{"compound": "gas-phase reaction Ag(hfac)(NH3) → Ag(hfac) + NH3", "system": "hfac: hexafluoroacetylacetonato", "method": "CCSD(T)//PBE0-D3(BJ)", "remark": "not checked against measurements", "bond dissociation enthalpy at 298 K [kJ mol⁻¹]": 107.1}
{"compound": "dizirconium silicide", "space_group": "I4/mcm", "method": "r2SCAN + Boltzmann transport", "remark": "this method missed its lab check", "phonon-limited electrical resistivity along a at 673 K [micro-ohm cm]": 76.2, "phonon-limited electrical resistivity along c at 673 K [micro-ohm cm]": 28.1, "orientationally averaged phonon-limited resistivity at 673 K [micro-ohm cm]": 48.5}
{"compound": "N_O in amorphous Ga-Zn oxide (Ga:Zn = 2:1)", "system": "at an O site with original bond lengths of 1.82 and 1.84 Å (Ga–O) and 1.95 Å (Zn–O), EF at the CBM, relative to ½N₂ and ½O₂", "method": "HISS", "remark": "a learned potential made the glass; not checked against measurements, and a related check on crystals missed; one site in one model", "energy required to form the defect in charge state +1 [eV]": 6.87, "energy required to form the defect in charge state -1 [eV]": 3.34}
{"compound": "N on O's site in amorphous In-Zn oxide (In:Zn = 2:1)", "system": "at an O site originally bonded to Zn at 1.96 Å, Zn at 2.04 Å, In at 2.13 Å, In at 2.20 Å", "method": "HSE06 (relaxed in HSE06)", "remark": "a learned potential made the glass; not checked against measurements, and a related check on crystals missed; one site in one model", "E_CBM - E(+/0) [eV]": 0.58, "E_CBM - E(0/-) [eV]": 0.74, "E(+/-) - E_VBM [eV]": 1.39, "E(+/0) - E_VBM [eV]": 1.47, "E(0/-) - E_VBM [eV]": 1.31}